Calculated properties

| compound | space group | system | theory | remark | result |
|---|---|---|---|---|---|
| wurtzite ZnO | P63mc | Ru on Zn's site, in its lowest form at each charge | DD-r2SCAN | not checked against measurements | lowest principal value of the elastic dipole (positive if it expands the crystal) (charge 0) 5.6 eV; middle principal value of the elastic dipole (positive if it expands the crystal) (charge 0) 6.1 eV; highest principal value of the elastic dipole (positive if it expands the crystal) (charge 0) 8.2 eV |
| Pca2₁ ZrO2 with 3.12% Mg on cation sites, compensated by vacancies on 1.56% of O sites | - | (001) film, +2% biaxial strain, Zr31MgO63 SQS cell, single domain, axis 1 = long axis, axis 3 ∥ P (fluorite reference) | DFT-PBEsol | not checked against measurements | piezoelectric constant d33,f of a clamped film (along its normal) -6.15 pm/V |
| beta-Ga2O3 | C2/m | Te on O's site, on the O site with 4 Ga neighbours at a mean 2.01 Å, net spin 0 μB at charge +6 and 1 μB at charge +5, in a metastable form at charge +5 | DFT-r2SCAN | it has rearranged away from the named sites; the same atoms are lower as another defect; one charge is never the lowest (negative U); an unsure charge correction; this method missed its lab check | transition level above valence band (+6/+5) 0.96 eV; transition level below conduction band (+6/+5) 2.07 eV |
| scandium trialuminide | Pm-3m, cubic | diffusion of interstitial He, exposed to helium at 1 bar, assuming the solute remains dilute and no compound precipitates | r2SCAN + harmonic transition-state theory | not checked against measurements | log10 of the permeability in atoms/(m s) (100 °C) -38.9; log10 of the permeability in atoms/(m s) (400 °C) -14.2; log10 of the permeability in atoms/(m s) (800 °C) -2.7 |